Simulation summary

Task: estimate the HSE06 result for Au_{Ga} in GaAs (gallium arsenide) (charge 0, spin 1, about C3v symmetry, nucleus: As with 4 Ga at 2.45 Å, 6.26 Å from the atom with the most spin, mean of 3 alike) (remark: the ground state is unsure; sensitive to the k-mesh; the isotropic part lacks core polarization; in a test radical the isotropic part was over 25% off the all-electron value).
Answer: A_iso(⁷⁵As) 6.06 MHz and ⁷⁵As dipolar hyperfine coupling A_dip (A∥ = A_iso + 2A_dip) 4.33 MHz